Computed values

Sr2NdTaO6 (P21/c), interstitial H | HSE06 (remark: 4f levels left out) | transition level above valence band (+1/-1): 4.12 eV | transition level below conduction band (+1/-1): 1.15 eV
Ba2Mg3F10 (No. 12), Li substituting for Mg, site 4i at 0.32 0 0.98 | r2SCAN with HSE06 band edges (remark: further charges may be stable) | transition level above valence band (0/-1): 2.76 eV | transition level below conduction band (0/-1): 6.73 eV
CsK2Ho(PO4)2 (No. 164), Mg substituting for Ho | r2SCAN with HSE06 band edges (remark: further charges may be stable; 4f levels left out) | transition level above valence band (0/-1): 1.81 eV | transition level below conduction band (0/-1): 5.00 eV
Y3CuO6 (P-1), interstitial H | HSE06 | transition level above valence band (+1/0): 0.97 eV | transition level below conduction band (+1/0): 1.29 eV
1T-ZrS2 (No. 164), H interstitial defect | r2SCAN+rVV10 with HSE06 band edges (remark: further charges may be stable) | transition level above valence band (+1/-1): 1.62 eV | transition level below conduction band (+1/-1): 0.05 eV
BaAlNbO5 (No. 15), Nb vacancy | r2SCAN with HSE06 band edges (remark: further charges may be stable) | transition level above valence band (+3/-1): 1.66 eV | transition level below conduction band (+3/-1): 2.82 eV | transition level above valence band (-1/-2): 1.88 eV | transition level below conduction band (-1/-2): 2.60 eV | transition level above valence band (-2/-3): 1.93 eV | transition level below conduction band (-2/-3): 2.55 eV
Ba2SeS (No. 166), F substituting for Se | r2SCAN+rVV10 with HSE06 band edges (remark: further charges may be stable) | transition level above valence band (+1/0): 2.87 eV | transition level below conduction band (+1/0): 0.04 eV
I-Cu2WS4, H interstitial defect | HSE06 | transition level above valence band (+1/0): 1.15 eV | transition level below conduction band (+1/0): 1.18 eV | transition level above valence band (0/-1): 2.28 eV | transition level below conduction band (0/-1): 0.05 eV